Calculated properties

Formula & System & Theory & Remark & Ru 3d5/2 BE (vs. E$_{F}$, one-point calibration to experiment) [eV] & Ruthenium 3d5/2 core-electron binding energy shift (ΔCEBE) from the same level in the substrate [eV] \\
\hline
bare Ru(0001) surface & surface Ru atom (bonded to 9 Ru, and to S of the adsorbate; level with the adsorbate-free surface's top heavy atom; one of 2 alike) beside reacted HexSH (split into C6H13S (on Ru) and H (on Ru)), coverage = 0.99/nm2 & RPBE ΔSCF on r²SCAN+rVV10 geometries & its lab check passed, but had no case like this; other products may be lower & 279.72 & -0.28 \\